First-principles data

NbGeC2 [P3m1] by DFT (PBEsol) => near-Fermi-level density of states (DOS, window half-width ≈ 0.4 eV) 0.332 states/eV per atom